| Compound | Symmetry | Functional | m$_e$* [m₀] |
|---|---|---|---|
| MgZnSn$_2$O$_6$ | R3, #146 | optB88-vdW+U | 0.25 |